V3TcO6 (R3, no. 146); r2SCAN+U; formation energy -2.27 eV per atom
CsPdPtGe2 (F222, no. 22); r2SCAN meta-GGA; formation energy -0.46 eV per atom
La3Pd3Sb4 (I-43d); r2SCAN+rVV10; formation energy -1.12 eV per atom
InO (I4/mmm); rev-vdW-DF2; formation energy -1.41 eV per atom
strontium manganite (Pm-3m, no. 221); r2SCAN meta-GGA; formation energy -2.59 eV per atom
Cu4TiS4 (R3m, no. 160); HSE06 hybrid DFT; formation energy -0.76 eV per atom
Be2GeCN4 (I-4, no. 82); r2SCAN meta-GGA; formation energy -0.50 eV per atom
Cu2S (Cmcm); r2SCAN meta-GGA; formation energy -0.21 eV per atom [experiment: Cu2S (phase not stated): formation enthalpy = -79.5 kJ/mol, or -0.275 eV/atom]